Simulation summary

crystal  space group  theory  result
Ba2GdO4  I4/mmm, #139  r2SCAN  modulus of rigidity 43 GPa; modulus of elasticity in tension 110 GPa
Sn3GeO5  P2_1, #4  r2SCANh  calculated band gap Eg 2.40 eV
ordered Sr0.5Ca0.5O2  C2, #5  r2SCAN  D_calc 3.83 g cm⁻³; E_hull (compound itself excluded from the hull) 13 meV atom⁻¹; atomization energy per atom 4.64 eV per atom
SnO2  P3_121, #152  G0W0 from r2SCAN (with r2SCAN's spin-orbit coupling added)  minimum vertical band gap from one-shot GW with spin-orbit coupling 4.59 eV; calculated direct QP gap minus fundamental QP gap (G_0W_0, SOC included) 0.00 eV